Simulation summary

According to r2SCAN+rVV10, the band of the symmetric C-H stretch of CH3 bonded to C (2 modes per cell) at the reacting site after the step O-SiMe3* + AlMe2(OiPr) → O-AlMe(OiPr)* + SiMe4 (earlier: SiMe3(NMe2) binds at O-H and loses NMe2 as HNMe2) on SiO$_2$(101) (α-cristobalite, 4.9 single silanols/nm²) (simulation cell of 1.6 nm²) (remark: such values missed their lab check in r2SCAN+rVV10; the product may have lower forms) has an intensity-weighted average harmonic wavenumber of 3014 cm-1, a ν$_{anh}$ (Morse estimate) of 2887 cm-1 and a harmonic wavenumber after deuteration (H → D) of 2165 cm-1.